[r2SCAN + spin-orbit coupling] orthorhombic Ba3B2N4 in P2_12_12_1, free holes (remark: The holes are so heavy that they may hop rather than move in bands, which the calculation assumes): Seebeck coefficient S at T = 600 K and doping concentration 1e+18 cm⁻³ = 795 uV/K, Seebeck coefficient S at T = 600 K and doping concentration 1e+19 cm⁻³ = 597 uV/K, Seebeck coefficient S at T = 600 K and doping concentration 1e+20 cm⁻³ = 398 uV/K, Seebeck coefficient S at T = 600 K and doping concentration 1e+21 cm⁻³ = 197 uV/K